r²SCAN gives the (111) face of AgCuP₄ [Pc, monoclinic] (remark: may be polar) a surface energy of 0.64 J/m2.